DFT results

- CsRbPb2Cl6 [P4/mmm]: r²SCAN (remark: doubtful: it includes the strain energy of another functional's geometry) formation energy from the elements -1.74 eV atom⁻¹
- ordered Hf0.5Zr0.5Cl3 [P312], pressurized to 6 GPa: LDA theoretical E_g 0.00 eV
- Pb8S3Se5 [Pm]: r²SCAN formation energy from the elements -0.67 eV atom⁻¹
- GeSi2O6 [C2]: HSE06@PBE theoretical E_g (direct) 6.863 eV
- HfSi5C4Ge2 [Pmm2]: GFN1-xTB (tight binding) average volume per atom 15.1 A^3/atom
- barium lead aluminum telluride (BaPbAl4Te8) [P422], under biaxial strain of +3% in the (001) plane: PBE average volume per atom 36.2 A^3/atom
- Fe-Co compound FeCo2 [P-6m2], pressurized to 12 GPa: LDA magnetic moment 0.47 Bohr magnetons per atom
- wurtzite AlAs [P63mc]: PBE harmonic average of the effective mass of holes over crystal directions 0.292 m_0
- WMoS3Se, sheet, uniaxially strained in-plane by -0.8%, normal to a shortest lattice vector: PBEsol (remark: doubtful) CBM effective mass 0.73 m_0
- ordered W0.5Mo0.5Te2 [Cm], pressurized to 1 GPa: PBE+D3(BJ) (remark: doubtful) average high-frequency dielectric constant 18.05, long-wavelength refractive index n_∞ averaged over polarisation directions 4.249
- CdHfO3 [Cm]: RPBE theoretical E_g (direct) 2.304 eV
- CdHgTe2 [Pmc21]: AM05 average volume per atom 35.1 A^3/atom